[ωB97M-V//ωB97X-D3(BJ)] gas-phase dissociation SnCl2(OiPr)⁺ → SnCl2 + OiPr⁺ (rearranged) (remark: not checked against measurements; the ion is at best metastable): fragmentation energy at 0 K = -1.14 eV
[LAK on r2SCAN geometries] a-InGaZnO (In:Ga:Zn = 10:1:1), O atom (bonded to 4 In; 3.25 Å from the defect) at interstitial H (charge -1; as a hydroxyl; nearest metals In at 2.6 Å, In at 2.6 Å, In at 2.8 Å, In at 2.9 Å and In at 3.0 Å) (remark: such values missed their lab check; a learned potential made the glass; it may ionize in a larger cell; metals trap two of the electrons, and in HSE06 such forms are almost never as stable as charge +1; includes a lasting rearrangement of the glass): C_Q (e²qQ/h) of ¹⁷O = -1.48 MHz
[r2SCAN+rVV10] otherwise clean Si(001)-2×1 with in-plane strain ε∥ = −3.0%, reaction SiH2* → SiH* + H* (decomposition of an adsorbed fragment; the group's H moves to a surface Si atom that is bonded to its site) bridging neighbouring atoms of two dimers in one row (Si and Si), 2.22 nm² cell (remark: this method missed its lab check on barriers; a spin crossing wasn't calculated; a state with two lone dangling bonds may have a lower, spin-polarized form; its electronic state is in doubt): activation energy of the reverse reaction = 0.95 eV
[LDA on r2SCAN+rVV10 geometries] isolated slab with 8 metal-atom layers built from bulk ferroelectric Pca21 Hf0.5Zr0.5O2 in the (011) orientation, polar axis c, Hf and Zr in alternate planes, with 4 H2O taken up on each face per 37 Å² cell (remark: not checked against measurements; some molecules are loosely bound and turn easily; sensitive to the arrangement of H): difference in vacuum energy level, positively poled face minus negatively poled face = -1.68 eV
[rev-vdW-DF2] reaction Ni(CO)* → Ni* + CO* on Al/Ni-terminated NiAl(110) (remark: this method missed its lab check): activation barrier relative to the adsorbed reactant = 0.68 eV
[PBE0-D3(BJ)] gaseous Ti(N(CH3)2)2Cl2: Ti-N coordination bond length, from central Ti to ligand N = 1.851 angstrom, Ti-Cl coordination bond length, from central Ti to ligand Cl = 2.241 angstrom, net atomic charge of the central Ti (IAO analysis) = 1.25 e, Bader charge on the central Ti = 2.07 e
[RPBE//rev-vdW-DF2] elementary step HCl_ad → Cl_ad + H_ad on the Ir(111) surface in the presence of 5.8 coadsorbed CO per nm², 1.03 nm² cell (remark: it binds differently on the clean surface): change in transition-state energy from the clean surface, with both energies relative to the gas = 0.17 eV
[rev-vdW-DF2//PBE0-D3(BJ)] gas-phase reaction SiCl3N(CH3)2 → SiCl3NCH3 + CH3: reaction enthalpy at 298 K = 354.3 kJ/mol
[r2SCAN with HSE06 band edges] hafnium oxide in Pca2_1, Cu interstitial defect (Cu_i) (remark: a lower state may be missing; the carriers may be the host's own): zero-phonon line energy E_ZPL for capture of an electron by the defect with charge +2 = 4.10 eV, relaxation energy for electron capture in charge state +2 = 1.17 eV, mean phonon energy of the q → q − 1 electron-capture transition with q = +2 = 65 meV, lower limit of the Huang-Rhys parameter for electron capture at q = +2 = 18.0, classical activation energy for non-radiative electron capture by a centre of charge +2 = 1.83 eV, full width at half maximum of the emission band at 300 K for electron capture at charge +2 = 0.70 eV
[harmonic transition-state theory on r2SCAN+rVV10//rev-vdW-DF2] RuOF* → RuO* + F* on Ru(0001) precovered with 23.6 B/nm², 1.02 nm² cell (remark: the same calculation in rev-vdW-DF2 missed its lab check on clean surfaces' barriers; a pose with a barely broken bond is lower; an adsorbed state may be short-lived; the layer has a lower arrangement that the search missed; the surface itself rearranges; the search may have missed a lower arrangement of the layer; only an estimate, as no saddle converged): log10 of the forward rate coefficient in s⁻¹ at 200 °C = 11.4, log10 of the forward rate coefficient in s⁻¹ at 300 °C = 11.6, log10 of the forward rate coefficient in s⁻¹ at 400 °C = 11.8
[r2SCAN+rVV10 with PBEsol's Born charges and ε∞] perovskite SrTiO3 with 1 Zr for Ti in 4 formula units, (110) film clamped to the lattice of SrRuO3, space group P1, pseudocubic axes a ≤ b, single domain at 0 K and fixed strain (remark: this method missed its lab check; a very soft mode makes the permittivity uncertain normal to the film; for one orientation of the dopants; the cell is polar, so this may be a frozen ferroelectric's response; omits the quantum motion that keeps real SrTiO3 non-polar): mean zero-frequency dielectric permittivity ε(0) = 99.3, out-of-plane ε(0) = 135, a-axis static dielectric constant = 102, total (electronic + ionic) dielectric constant along b = 118, c-axis static κ = 77.7
[ωB97M-V//ωB97X-D3(BJ)] gas-phase dissociation RuCpMe(CO)2⁻ → RuMe(CO)2 + Cp⁻ (remark: not checked against measurements): fragmentation energy at 0 K = 2.47 eV
[scalar-relativistic r2SCAN] two-atom system of uncharged B and Ir in free space, lowest electronic state found, spin-unrestricted: 2M_S at R = 0.2 Å = 0.00, 2M_S at R = 0.25 Å = 0.00, 2M_S at R = 0.3 Å = 0.00, 2M_S at R = 0.35 Å = 0.00, 2M_S at R = 0.4 Å = 0.00, 2M_S at R = 0.45 Å = 0.00
[ωB97M-V//ωB97X-D3(BJ)] gaseous WSF, name: fluorosulfidotungsten (remark: the doublet is spin-contaminated, so the true gap may differ much): doublet-state electronic energy with respect to the quartet state = 0.41 eV
[r2SCAN+rVV10] amorphous Ta2O5 with 4.7 OH per 100 Å² of surface, inhibitor layer of acetylacetone (enol) (bound by Hacac + OH* → C5H7O2* + H2O), 1.27 nm² cell (remark: this method missed its lab check on layers' densities and losses; one patch of a glass that a learned potential made; the slab has a lower form): mean reaction energy of the molecules added between 0 and 0.8 per nm² = -0.85 eV, mean reaction energy of the molecules added between 0.8 and 1.6 per nm² = -0.59 eV, mean reaction energy of the molecules added between 1.6 and 2.4 per nm² = -0.17 eV, mean reaction energy of the molecules added between 2.4 and 3.1 per nm² = 0.07 eV, mean reaction energy of the molecules added between 3.1 and 3.9 per nm² = 0.45 eV
[RPBE//rev-vdW-DF2] CH3CH(CH3)NCCH2/CoSi2(111) (Si-terminated) (remark: the same calculation in rev-vdW-DF2 missed its lab check on binding energies): harmonic ΔG_ads at 200 °C, 10 Pa = 0.34 eV, harmonic ΔG_ads at 300 °C, 10 Pa = 0.65 eV, harmonic ΔG_ads at 400 °C, 10 Pa = 0.95 eV
[r²SCAN] InGaZnO4 (R3m) with Mg on 6.25% of the Zn sites (7.7×10²⁰ cm⁻³), crystal with Ga and Zn in separate layers, periodic array of neutral dopants, at the undoped r2SCAN lattice (remark: not checked against measurements): mean linear eigenstrain of the cell = -0.013 %, relative change in lattice parameter c on relaxing the cell = -0.123 %, fractional change in lattice spacing normal to c if the supercell were relaxed = 0.041 %, dopant-induced linear strain normalized to dopant density = -0.17 Å^3, theoretical strain-only band gap change ΔEg on doping = 0.004 eV
[r2SCAN-D4//ωB97X-D3(BJ)] the gas-phase ion-pair formation e⁻ + ZrCl4(thf) → ZrCl3(thf)⁺ + Cl⁻ + e⁻, thf: tetrahydrofuran (remark: not checked against measurements): thermochemical threshold Eth(0 K) = 6.90 eV
[ωB97M-V//ωB97X-D3(BJ)] gaseous RuCl4, name: ruthenium tetrachloride (remark: a ground state's spin is unsure): electronic spin-state splitting (quintet minus singlet) = 0.31 eV, S–T gap E_triplet − E_singlet (without ZPVE) = 0.34 eV
[HSE06 ΔSCF on r2SCAN+rVV10 geometries] a-Al2O3 functionalized with OH at 7.2 groups/nm², Cl atom (in HCl, which has no bond to the surface; bonded to H) of reacted PCl3 (split into Cl2P (on O) and HCl (with H from the slab, with no bond to the surface)), coverage 0.90 per nm² (remark: not checked against measurements; one small patch, and a learned potential made the glass; the surface is metastable, as it has a lower form; other products may be lower): ΔEB(Cl 2p3/2) relative to P-bonded Cl in PCl3 gas = -0.32 eV
[detailed balance with unit sticking on optB88-vdW//rev-vdW-DF2] SiH2Br2 adsorbed on Si-terminated Mo3Si(110) (remark: the same calculation in rev-vdW-DF2 missed its lab check on binding energies; some starts fell apart, so it may be short-lived): base-10 logarithm of the desorption rate constant in s⁻¹ at 200 °C = 0.9, base-10 logarithm of the desorption rate constant in s⁻¹ at 300 °C = 3.7, base-10 logarithm of the desorption rate constant in s⁻¹ at 400 °C = 5.7
[DD-PBE0] an interstitial O2 molecule in amorphous Ga-Zn oxide (Ga:Zn = 1:2), at a site beside a void where it rests at charge 0 as a triplet O2 molecule, with O bonded to no metal, and O bonded to no metal (remark: a learned potential made the glass; not checked against measurements, and a related check on crystals missed; one site in one model; includes a lasting rearrangement of the glass): E_CBM - E(0/-1) = 0.97 eV, E_CBM - E(-1/-2) = 1.26 eV
[ωB97M-V//ωB97X-D3(BJ)] gaseous TeO2(OH), name: hydroxodioxotellurium: O(2p) character of the hole left by vertical ionisation = 89 %, Te(5s) character of the hole left by vertical ionisation = 4 %, root-mean-square radius of the orbital emptied on vertical ionisation = 1.4 angstrom
[LAK on r2SCAN geometries] amorphous oxide of Ga and Zn in the atomic ratio 5:1, O atom (neighbours Ga at 1.86 Å (which has 5 O), Ga at 1.89 Å (3 O), Zn at 1.90 Å (4 O); 3.34 Å from the defect) at an O vacancy holding one H (charge 0; as H on metal; the missing O was bonded to 3 Ga; nearest metals Ga at 1.7 Å, Ga at 2.2 Å, Ga at 2.4 Å, Ga at 3.1 Å and Zn at 3.5 Å) (remark: a learned potential made the glass; this form is never the stable one in HSE06): s-like net spin within the atom's PAW radius = 0.008 electrons, atomic p spin population (PAW sphere) = 0.076 electrons